{"compound": "Rb4BeP2", "space_group": "R-3m", "method": "HSE06", "calculated direct band gap [eV]": 1.84}